Within r2SCAN, K3Ta3O6(BO3)2 (P-62m) is found to have a ΔE$_{f}$ of -2.87 eV atom⁻¹.
W$_{4}$Tc (I4/m, No. 87) was studied in PBE, where its ΔE$_{f}$ equals 0.04 eV atom⁻¹.
GeC$_{4}$ (I4$_{1}$/a, No. 88) was studied in r2SCAN, where its ΔE$_{f}$ equals 0.69 eV atom⁻¹.
Sb$_{2}$TeSe$_{2}$ (R$\bar{3}$m, No. 166) was studied in r²SCAN+rVV10, where its ΔE$_{f}$ equals -0.20 eV atom⁻¹.
BaPd$_{3}$Zn$_{2}$ (P6/mmm, No. 191) was studied in r2SCAN, where its ΔE$_{f}$ equals -0.66 eV atom⁻¹.
Within r²SCAN+rVV10, ordered BaMg$_{0.5}$Zn$_{0.5}$S$_{2}$ (Cm, No. 8) is found to have a ΔE$_{f}$ of -1.87 eV atom⁻¹.
TiNiBe$_{4}$ (P$\bar{6}$m2, No. 187) was studied in r2SCAN, where its ΔE$_{f}$ equals -0.31 eV atom⁻¹.
Within HSE06+D3, ordered GeTe$_{0.5}$Se$_{0.5}$ (R$\bar{3}$m, No. 166) is found to have a ΔE$_{f}$ of -0.13 eV atom⁻¹.
Within r2SCAN, gamma-ZrH is found to have a ΔE$_{f}$ of -0.49 eV atom⁻¹.
NdTc$_{6}$Si$_{2}$ (I4/mmm, No. 139) was studied in r2SCAN, where its ΔE$_{f}$ equals -0.37 eV atom⁻¹.
LiZrCuP$_{2}$ (P3m1, No. 156) was studied in PBE, where its ΔE$_{f}$ equals -0.84 eV atom⁻¹.
TcSb (P6$_{3}$/mmc, No. 194) was studied in r2SCAN, where its ΔE$_{f}$ equals 0.09 eV atom⁻¹.
Within r²SCAN+rVV10, NaZnP (F$\bar{4}$3m, No. 216) is found to have a ΔE$_{f}$ of -0.35 eV atom⁻¹.
Pb$_{9}$As$_{4}$S$_{15}$ (R3m, No. 160) was studied in r²SCAN+rVV10, where its ΔE$_{f}$ equals -0.50 eV atom⁻¹.
Within r2SCAN, NaSrLaF$_{6}$ (P3, No. 143) is found to have a ΔE$_{f}$ of -4.09 eV atom⁻¹.
Cs$_{2}$Ti$_{3}$O$_{7}$ (P$\bar{4}$2$_{1}$m, No. 113) was studied in r2SCAN, where its ΔE$_{f}$ equals -2.98 eV atom⁻¹.
LuReB$_{4}$ (Cmmm, No. 65) was studied in PBEsol, where its ΔE$_{f}$ equals -0.62 eV atom⁻¹.
SrClF (Pnma, No. 62) was studied in r2SCAN, where its ΔE$_{f}$ equals -3.57 eV atom⁻¹.
Within r²SCAN+rVV10, K5V3F20 (C2/m) is found to have a ΔE$_{f}$ of -3.07 eV atom⁻¹.
Within HSE06+D3, Y$_{2}$CI$_{2}$ (P$\bar{3}$m1, No. 164) is found to have a ΔE$_{f}$ of -1.22 eV atom⁻¹.
La$_{2}$MgSi$_{2}$I$_{2}$ (Immm, No. 71) was studied in r²SCAN+rVV10, where its ΔE$_{f}$ equals -1.00 eV atom⁻¹.
Within r2SCAN, Rb$_{2}$Cd(CO$_{3}$)$_{2}$ (R$\bar{3}$m, No. 166) is found to have a ΔE$_{f}$ of -1.70 eV atom⁻¹.
Within LDA, Ni$_{3}$Pd$_{3}$Si$_{2}$P (P$\bar{6}$2m, No. 189) is found to have a ΔE$_{f}$ of -0.69 eV atom⁻¹.
LiPt$_{2}$S$_{3}$ (P6$_{3}$mc, No. 186) was studied in r²SCAN+rVV10, where its ΔE$_{f}$ equals -0.68 eV atom⁻¹.
Within r2SCAN, Zr$_{3}$Co$_{3}$Sb$_{4}$ (Fdd2, No. 43) is found to have a ΔE$_{f}$ of -0.51 eV atom⁻¹.
ZrSi2-type TiGe$_{2}$ was studied in r2SCAN, where its ΔE$_{f}$ equals -0.40 eV atom⁻¹.
Within r²SCAN+rVV10, CsTe2 (C2) is found to have a ΔE$_{f}$ of -0.71 eV atom⁻¹.
tetragonal BaO$_{2}$ was studied in PBEsol, where its ΔE$_{f}$ equals -1.99 eV atom⁻¹. Measurements on BaO2 (I4/mmm) find a formation enthalpy of -628 kJ/mol, or -2.17 eV/atom.
Within r2SCAN, TiNb$_{2}$B$_{4}$ (Immm, No. 71) is found to have a ΔE$_{f}$ of -0.95 eV atom⁻¹.
Y2WO6 (C2/c) was studied in r²SCAN+rVV10, where its ΔE$_{f}$ equals -3.36 eV atom⁻¹. In experiments on Y2WO6 (P2/c), the formation enthalpy is -2929 kJ/mol.
Within r2SCAN, RuOsB$_{4}$ (Pmm2, No. 25) is found to have a ΔE$_{f}$ of -0.28 eV atom⁻¹.
Cs$_{2}$SCl$_{6}$ (Fm$\bar{3}$m, No. 225) was studied in r²SCAN+rVV10, where its ΔE$_{f}$ equals -1.31 eV atom⁻¹.